First-principles data

Compound & Space group & Case & Functional & Electron work function [eV] \\
\hline
tetragonal intermetallic Pd2InAl(110) surface & P4/mmm & 17.3 Å film & r2SCAN meta-GGA & 4.64 \\
La3Ni3Ge2 & Cmcm & (010) surface, 10.3 Å film & r2SCAN+rVV10 & 2.43 \\
tetragonal intermetallic Ti5Rh4Pt(101) surface & P4/mmm & 8.6 Å film & r2SCAN meta-GGA & 3.81 \\
hexagonal intermetallic Ca3Au2AgIn3(10-10) surface & P-62m & 6.8 Å film & DFT (PBEsol) & 3.10 \\
cesium rhodium nickel sulfide Cs2Rh2NiS4 & - & (110)-cut slab, about 8 Å thick (on the ordered crystal's own axes), with Se for the outermost S & DFT (PBEsol) & 3.83 \\
Ca3RhIn3Ge2 & P-62m & (10-10) surface, 19.0 Å film & HSE06 hybrid DFT & 3.19 \\
tetragonal hafnium silicide Hf3Si(100) surface & I-4 & 10.8 Å film & DFT (PBEsol) & 3.74 \\
monoclinic intermetallic Ti2W(010) surface & P2_1/m & 11.2 Å film & N12 & 4.04 \\